{"formula": "reduced-density amorphous InGaZnO₄ (ρ = 5.24 g cm⁻³)", "case": "Ga atom (bonded to 4 O; 3.63 Å from the defect) at interstitial H (charge -1; as H on metal; nearest metals In at 1.8 Å, In at 2.8 Å, Ga at 3.0 Å, Zn at 3.2 Å and In at 3.3 Å)", "xc": "r2SCAN", "remark": "not checked against measurements; a learned potential made the glass; usually not the lowest form at this charge; includes a lasting rearrangement of the glass; without the cell's charged background, about 0.2 eV higher per unit of positive charge; with the core hole its sign may differ", "ΔEB(Ga 1s, initial state) with respect to the pristine-film Ga average [eV]": 0.12, "Ga 1s binding energy shift without final-state effects, relative to the same atom in the absence of the defect [eV]": 0.05}